{"formula": "Hf3CrN4", "sg": "Pm-3m", "xc": "DFT-HSE06", "net moment [μB per atom]": 0.47}
{"formula": "Ba6EuF12Cl2", "sg": "P-6, no. 174", "xc": "PBE+U", "net moment [μB per atom]": 0.33}
{"formula": "V2SbAsS6", "sg": "Cm, no. 8", "case": "in the unit cell of V2PAsS6", "xc": "PBE+D3(BJ)", "net moment [μB per atom]": 0.40}
{"formula": "cadmium manganese oxide (Cd2Mn3O8)", "sg": "C2/m, no. 12", "xc": "PBE+U", "net moment [μB per atom]": 0.69}
{"formula": "PtFe", "sg": "Pm-3m", "xc": "DFT-PBE", "remark": "not the ground state", "net moment [μB per atom]": 1.70, "experiment": "PtFe (L1_0, P4/mmm): saturation moment per atom = 1.7 μB (approximate value, magnetometry)"}
{"formula": "CrFeCN", "sg": "P3m1", "xc": "DFT-PBE", "net moment [μB per atom]": 0.61}
{"formula": "La2FeAlO6", "sg": "P4/mmm", "xc": "DFT-r2SCAN", "remark": "doubtful", "net moment [μB per atom]": 0.43}
{"formula": "Mn4HgPb intermetallic", "sg": "P-6m2, no. 187", "xc": "revTPSS", "net moment [μB per atom]": 0.04}
{"formula": "titanium zirconium vanadium nitride (TiZr2VN4)", "sg": "P4mm, no. 99", "xc": "DFT-PBE", "net moment [μB per atom]": 0.16}
{"formula": "Ni3Co3Al2 intermetallic", "sg": "P-6m2, no. 187", "xc": "vdW-DF2", "net moment [μB per atom]": 0.59}
{"formula": "lithium vanadium oxide (Li5VO5)", "sg": "C2/c, no. 15", "xc": "PBE+U", "net moment [μB per atom]": 0.00}
{"formula": "strontium iron tungstate", "sg": "Fm-3m, no. 225", "xc": "DFT-PBEsol", "net moment [μB per atom]": 0.40}